Simulation summary

| Compound | Case | Method | Remark | Result |
|---|---|---|---|---|
| surface step CH2CHCHO* + O* → CH2CHCO* + OH* on the (0001) face of ruthenium | - | r2SCAN+rVV10//rev-vdW-DF2 | not checked against measurements | reaction energy (each species adsorbed separately) 0.39 eV |
| bare W(110) | reaction Mo(CO)6 → Mo(CO)5* + CO* at a full inhibitor layer of benzotriazole (bound by benzotriazole → C6H5N3*; 2.0 per nm²), less one molecule per cell,, 1.48 nm² cell | rev-vdW-DF2//r2SCAN+rVV10 | not checked against measurements; other bonds change too | reaction energy (from the separated reactants to the adsorbed products) -5.02 eV |
| the reaction MoO2(acac)* → MoO2* + acac* on Mo(110) | acac: acetylacetonate | optB88-vdW//rev-vdW-DF2 | this method puts whole depositions too far uphill | reaction energy (each species adsorbed separately) -0.49 eV |
| reaction Al(N(CH3)2)* → Al* + N(CH3)2* on Al/Sc-terminated Al3Sc(111) | - | r2SCAN+rVV10//rev-vdW-DF2 | this method puts whole depositions too far uphill | reaction energy (each species adsorbed separately) 0.07 eV |
| AlH3(ads) → AlH2(ads) + H(ads) on RhAl(110) with mixed Al/Rh termination | - | RPBE//rev-vdW-DF2 | this method puts whole depositions too far uphill | reaction energy (each species adsorbed separately) -0.09 eV |
| otherwise clean silicon (001)-(2×1) surface | reaction SiH2* → SiH* + H* (decomposition of an adsorbed fragment; the group's H moves to a surface Si atom that is two bonds from its site) bridging the two atoms of one dimer (Si and Ge), lateral cell area of 2.36 nm² | RPBE//r2SCAN+rVV10 | not checked against measurements; the path was followed in a higher electronic state | reaction energy 0.14 eV |
| reaction of adsorbed Rh(CH2CHCH2) with adsorbed H to give adsorbed Rh and adsorbed CH3CHCH2 on the (211) surface of rhodium | - | r2SCAN+rVV10//rev-vdW-DF2 | this method puts whole depositions too far uphill; the slab's lower magnetic state isn't used | reaction energy (each species adsorbed separately) 0.43 eV |
| SiO2 (amorphous, free surface OH: 1.4 nm⁻²) | etch step (*O)3Si(OH) + HCl(g) → (*O)2SiCl(OH) + *OH (HCl breaking the Si-O back bond), Si center with Si-O distances of 1.62, 1.64, 1.64 and 1.66 Å before reaction, 1.66 Å bond cleaved, 1.45 nm² simulation cell | HSE06-D3(BJ)//r2SCAN+rVV10 with a ωB97M-V cluster correction | not checked against measurements; one patch of a glass that a learned potential made; one site of one small amorphous model; other bonds change too; the surface is metastable, as it has a lower form | reaction energy (from the separated reactants to the product) -1.46 eV |